Simulation summary

Mg2Ti3O8 (space group #186), holes by HSE06 + spin-orbit coupling -> Seebeck coefficient at 300 K (doping 1e+18 per cm³) 808 μV/K, Seebeck coefficient at 300 K (doping 1e+19 per cm³) 609 μV/K, Seebeck coefficient at 300 K (doping 1e+20 per cm³) 412 μV/K, Seebeck coefficient at 300 K (doping 1e+21 per cm³) 218 μV/K
AgCuAl2Te4 (space group I-4) by r2SCAN (remark: signs depend on the cell's orientation) -> second-harmonic coefficient (d14) -42.9 pm/V, second-harmonic coefficient (d31) 8.51 pm/V
VO2 (space group C2/m) by r²SCAN+U and HSE06 -> electronic permittivity 5.76, ionic permittivity 12.2, refractive index 2.40, birefringence 0.542, reflectance below the gap 0.170, electronic polarisability 4.86 Å³ per formula unit; vs experimental value: VO2 (P21/c): electronic permittivity 9.7, refractive index 2.59
Ag2CuAsSe4 (space group I-4) by r²SCAN+rVV10 (remark: has imaginary modes; without LO-TO splitting) -> highest zone-center phonon 248 cm⁻¹
hexagonal Li3P, at a temperature of 300 K by r2SCAN -> frequency below which heat is carried in 100 nm grains (50%) 117 cm-1, frequency below which heat is carried in 100 nm grains (90%) 246 cm-1
BaAl4Se7 (space group #7) by r²SCAN and r²SCAN+rVV10 -> refractive indices for light polarised (along b) 2.291, refractive indices for light polarised (at θ = 1° from z and φ = 180° from x) 2.298, refractive indices for light polarised (along a) 2.335
α-MoB, at a temperature of 600 K by r2SCAN -> frequency below which heat is carried (50%) 149 cm-1, frequency below which heat is carried (90%) 208 cm-1
CsNbN2 (space group Fd-3m) by r2SCAN -> volume 22.0 Å³ per atom